First-principles data

monoclinic HfO₂, N–Al defect pair (N_O–Al_Hf), charge -1, spin 1/2, on the O site with 3 Hf at a mean 2.08 Å, about C1 symmetry, nucleus: O with 3 Hf at 2.04 to 2.14 Å, 2.81 Å from the atom with the most spin
functional: DD-PBE0 on HSE06 geometries
remark: this charge is never the stable one
¹⁷O A_iso: -11.1 MHz
¹⁷O anisotropic hfi parameter (A∥ − a)/2: -5.04 MHz
¹⁷O quadrupole coupling constant: 0.88 MHz
N↑ − N↓ in the atom's Voronoi cell: 0.030 electrons

alpha-quartz SiO₂, Mg–As defect pair (Mg_Si–As_Si), charge 0, spin 1/2, about C1 symmetry, nucleus: O with 2 Si at 1.61 to 1.62 Å, 2.62 Å from the atom with the most spin
functional: HSE06
remark: HSE06, which gave the structure, may spread the hole too far
¹⁷O A_iso: -7.47 MHz
¹⁷O anisotropic hfi parameter (A∥ − a)/2: -2.78 MHz
¹⁷O quadrupole coupling constant: -5.29 MHz
quadrupolar asymmetry parameter ηQ: 0.24
N↑ − N↓ in the atom's Voronoi cell: 0.015 electrons
site-projected net spin of s character (PAW sphere): 0.001 electrons